formula, space group, functional, energy of mixing from InGaSb2 and AlGaSb2 in the Cm structure [meV/atom]
AlInGa2Sb4, Cm, PBEsol, 2.064